First-principles data

With DFT (r2SCAN), we obtain for ordered Mg0.5Zn0.5O (P3m1, #156) (remark: doubtful: it includes the strain energy of another functional's geometry) an energy per atom referenced to the orthorhombic Cmmm polymorph (form 1) of -30.57 meV per atom.
With PBE+D3(BJ), we obtain for 2H delafossite GaCuO2 an energy per atom referenced to the orthorhombic Cmmm polymorph (form 1) of -241.2 meV per atom.